{"compound": "LiCd2GaO4", "space_group": "I-42m", "method": "HSE", "lowest zone-center optical phonon frequency (negative if imaginary) [1/cm]": 110.2}
{"compound": "In4GaP3Sb2", "space_group": "Imm2", "method": "GGA-PBEsol", "lowest zone-center optical phonon frequency (negative if imaginary) [1/cm]": 29.69, "average κ_L at room temperature [W m-1 K-1]": 7.999, "direction-averaged lattice contribution to the thermal conductivity at room temperature with every element isotopically pure [W m-1 K-1]": 8.039}
{"compound": "ordered SrMg0.5Zn0.5", "space_group": "R3m", "method": "PET-OMat-S (machine-learned potential)", "lowest zone-center optical phonon frequency (negative if imaginary) [1/cm]": 68.69}
{"compound": "InBiS4", "space_group": "P2/c", "method": "MACE-MPA-0 (machine-learned potential)", "lowest zone-center optical phonon frequency (negative if imaginary) [1/cm]": -47.86}